Simulation summary

| Formula | Symmetry | Theory | Remark | Energy of formation [eV/atom] | experimental value |
|---|---|---|---|---|---|
| La2NiN2 | No. 139 | MACE-MPA-0 (machine-learned potential) | - | -1.12 | - |
| SrZnB2O5 | No. 5 | DFT-LDA | doubtful: it includes the strain energy of another functional's geometry | -2.69 | - |
| IrRhIn2 | P4/mmm | RPA@r2SCAN | - | -0.33 | - |
| LaYGa2Si2 | No. 164 | MS2 | doubtful: it includes the strain energy of another functional's geometry | -0.64 | - |
| Hf3S5Se | No. 8 | rev-vdW-DF2 | doubtful: it includes the strain energy of another functional's geometry | -1.74 | - |
| TaNb3AsP3 | Cm | HSE06 hybrid DFT | - | -1.08 | - |
| VTi3C2N2 | No. 123 | HSE06 hybrid DFT | doubtful: it includes the strain energy of another functional's geometry | -1.30 | - |
| Na2CaGeCl6 | No. 146 | r2SCAN meta-GGA | - | -1.90 | - |
| Ca4LaYN4 | P2/m | PET-OMat-S (machine-learned potential) | - | -1.07 | - |
| GaP | No. 187 | DFT (PBEsol) | - | 0.07 | GaP (sphalerite, F-43m): formation enthalpy -24.9 kcal/mol (298 K, from cell with black phosphorus, emf) |
| Zr2Zn2Sn | No. 65 | r2SCAN meta-GGA | - | -0.44 | - |
| K2TeSOF4 | No. 8 | r2SCAN+D4 | doubtful: it includes the strain energy of another functional's geometry | -2.02 | - |